Simulation summary

Crystal & Symmetry & Case & Theory & Result \\
\hline
Cu$_2$WS$_2$Se$_2$ & Cmm2, #35 & nanosheet, layer number N = 1 & PBE+D3(BJ) & mean distance to the nearest neighbour 2.299 Å; height between the outermost atoms 2.741 Å; lattice constant a 7.595 Å; lattice constant b 7.862 Å \\
InTe & - & slab model of the (110) surface, ~13 Å thick, outermost In replaced by Ga & PBEsol & mean distance to the nearest neighbour 2.950 Å; height between the outermost atoms 10.72 Å; distance from a replaced site to the nearest atom of the rest of the film 2.925 Å \\
orthorhombic ZnSiN$_2$ & - & (010)-oriented surface, film thickness 6.3 Å & PBE & mean distance to the nearest neighbour 1.770 Å; distance between the film's outermost nuclei 5.218 Å; shortest distance between two atoms 1.665 Å \\
NiAs-type CrSb & P63/mmc & (11-20) surface, 8.0 Å film & PBE & mean distance to the nearest neighbour 2.699 Å; distance between the film's outermost nuclei 6.298 Å; shortest distance between two atoms 2.682 Å \\